Ba2PdPtS12 [P-1] by HSE -> energy of mixing from BaPtS6 and BaPdS6 in the P-1 structure 0.388 meV/atom